{"compound": "KN2O2SF5", "space_group": "P21/m", "system": "Cl substituting for O (2-fold site), 1 in 8", "method": "HSE06+D3(BJ)", "calculated highest occupied to lowest unoccupied eigenvalue gap [eV]": 2.360, "net spin magnetisation per cell [Bohr magnetons]": 1, "largest local magnetic moment (spin contribution) [Bohr magnetons]": 0.281}
{"compound": "Ga3PAsSb", "space_group": "Pmn21", "system": "Sn substituting for Ga (next to 1 As, 2 P and 1 Sb), 1 in 12", "method": "r2SCAN+D3(BJ)", "calculated highest occupied to lowest unoccupied eigenvalue gap [eV]": 0.000}
{"compound": "MoSSe", "space_group": "Pmma", "system": "neutral S vacancy, 24-atom cell", "method": "DFT-LDA", "calculated highest occupied to lowest unoccupied eigenvalue gap [eV]": 0.181}
{"compound": "In2GaAl3Sb6", "space_group": "P-4m2", "system": "neutral Al interstitial, 24-atom cell", "method": "r2SCAN+D3(BJ)-ATM", "calculated highest occupied to lowest unoccupied eigenvalue gap [eV]": 0.000}
{"compound": "Na2MnZrSe4", "space_group": "P2/m", "system": "neutral Zr interstitial, 32-atom cell", "method": "BEEF-vdW", "remark": "not the ground state", "calculated highest occupied to lowest unoccupied eigenvalue gap [eV]": 0.000}
{"compound": "triclinic Pt4S3Se4Te", "space_group": "No. 1", "method": "optPBE-vdW", "calculated highest occupied to lowest unoccupied eigenvalue gap [eV]": 0.000}
{"compound": "GaAl5As4Sb2", "space_group": "P3m1", "system": "neutral Sb vacancy (site 1 of 2), 48-atom cell", "method": "HISS", "calculated highest occupied to lowest unoccupied eigenvalue gap [eV]": 0.000}
{"compound": "periclase (MgO)", "system": "Se_Mg, site fraction 1/27", "method": "DD-r2SCANH", "calculated highest occupied to lowest unoccupied eigenvalue gap [eV]": 4.185, "net spin magnetisation per cell [Bohr magnetons]": 2, "largest local magnetic moment (spin contribution) [Bohr magnetons]": 0.751}
{"compound": "cubic Sr2FeTaO6", "space_group": "No. 225", "system": "neutral H_i, cell size N_atoms = 30", "method": "r2SCAN+rVV10", "remark": "not the ground state", "calculated highest occupied to lowest unoccupied eigenvalue gap [eV]": 0.000}
{"compound": "orthorhombic Hg3Se2Te", "space_group": "No. 25", "system": "Al_Hg (site 4 of 4), site fraction 1/12", "method": "GGA-PBEsol", "calculated highest occupied to lowest unoccupied eigenvalue gap [eV]": 0.000}
{"compound": "tetragonal WO3", "space_group": "No. 113", "system": "neutral Cu_i, cell size N_atoms = 32", "method": "r²SCAN", "calculated highest occupied to lowest unoccupied eigenvalue gap [eV]": 0.000}
{"compound": "HgZn4S4Se", "space_group": "R3m", "system": "Ga substituting for Hg, 1 in 4", "method": "HSE", "calculated highest occupied to lowest unoccupied eigenvalue gap [eV]": 0.000}
{"compound": "trigonal BaTiAs2O8", "space_group": "No. 147", "system": "N_O (4-fold site), site fraction 1/24", "method": "HSE", "calculated highest occupied to lowest unoccupied eigenvalue gap [eV]": 1.917, "net spin magnetisation per cell [Bohr magnetons]": 1, "largest local magnetic moment (spin contribution) [Bohr magnetons]": 0.581}
{"compound": "orthorhombic Ga3AlPSb3", "space_group": "No. 25", "system": "neutral Sb_Al, cell size N_atoms = 32", "method": "GGA-PBEsol", "calculated highest occupied to lowest unoccupied eigenvalue gap [eV]": 0.183}
{"compound": "orthorhombic MgVO3", "space_group": "No. 63", "system": "Ti_V, site fraction 1/6", "method": "DD-PBE0", "calculated highest occupied to lowest unoccupied eigenvalue gap [eV]": 5.059, "net spin magnetisation per cell [Bohr magnetons]": 5, "largest local magnetic moment (spin contribution) [Bohr magnetons]": 0.795}
{"compound": "Hg2SnGeAs4", "space_group": "I-4", "system": "Ga substituting for Hg (site 1 of 2), 1 in 8", "method": "HSE", "calculated highest occupied to lowest unoccupied eigenvalue gap [eV]": 0.000}